Computed values

compound & space group & case & method & remark & result \\
\hline
ordered Zr$_{0.25}$Hf$_{0.75}$Si$_2$ & C222 & - & SevenNet-l3i5 (machine-learned potential) & without LO-TO splitting & highest zone-center phonon frequency 354 cm⁻¹ \\
MnV$_2$CSn & P4/mmm & - & PBE & - & formation energy -0.16 eV per atom \\
indium monosulfide & - & 2D sheet, lattice fixed to that of InSe & PBE0@PBE & - & electron affinity 4.33 eV \\
TiSnTaS$_6$ & - & 2D sheet, +1.2% in-plane biaxial strain & r2SCAN & - & mean distance to the nearest neighbour 2.426 Å; height between the outermost atoms 2.779 Å; shortest distance from Ti to its first shell of neighbours 2.410 Å; longest distance from Ti to its first shell of neighbours 2.538 Å \\
W$_2$MoO$_9$ & P4/mmm & - & LDA & - & density of states within about 0.4 eV of the Fermi level 0.234 states/eV per atom \\
Ta$_3$W$_2$Pt$_5$ & P4/mmm & -2.25% isotropic strain within the (001) plane & EAM (force field) & doubtful: it relaxed to a cell whose proportions differ from the given one's by over 8% & energy relative to the unstrained cell 11.99 meV/atom; mean in-plane stress, positive in tension -5.593 GPa \\
hcp Cd & P63/mmc & - & PBE & - & lowest optical phonon at the zone centre (negative if imaginary) 26.48 cm⁻¹ \\
V$_3$Pd$_6$Ni$_6$Al & P-6m2 & - & PBE & - & volume 13.1 Å³ per atom \\
PbGeSe2Te & - & sheet & r2SCAN & - & computed band gap 0.00 eV \\
LiVW2O9 & P-3m1 & - & PBE+U & - & net magnetic moment 0.00 μB per atom \\
pre-perovskite lead titanate & - & uniaxial strain ε = -2% along [001] & PET-MAD-S 1.6 (machine-learned potential) & - & energy relative to the unstrained cell 2.847 meV/atom; uniaxial stress, positive in tension -3.112 GPa \\
GaAl$_2$AsSb$_2$ & P3m1 & - & MACE-MPA-0 (machine-learned potential) & - & volume 27.5 Å³ per atom \\